DFT results

Crystal & Space group & Case & Method & Result \\
\hline
(11-20) hexagonal CoMoRu2 surface & P-6m2 & 8.1 Å film & r²SCAN & surface energy 2.53 J/m² \\
cubic double perovskite AlO6Sr2Ta & - & H_O, 1 in 24 & SOGGA11 & substitution energy 5.56 eV \\